Computed values

| Formula | Case | Functional | Remark | Log10 of the rate per bond in s⁻¹ (in equilibrium with the gas at 1 bar, 25 °C) |
|---|---|---|---|---|
| amorphous InGaZnO4 | reaction Zn-O + NH3 → Zn-NH2 + H-O of one molecule with one Zn-O bond, at one 1.95 Å bond picked for a low transition state and for a low product, with the attacked Zn bonded to 4 O, and the leaving O to 2 Zn, 1 Ga and 1 In at angles of 90°, 104° and 157° to the bond | transition-state theory on r2SCAN+rVV10 | not checked against measurements; a learned potential made the glass; other bonds change too; may be several orders of magnitude too high; the search is unsure in glasses with a metal; rough, as the saddle's unstable mode wasn't resolved; the attacked bond doesn't fully break; a higher saddle may lie on the way; no tunnelling or back reaction | -0.6 |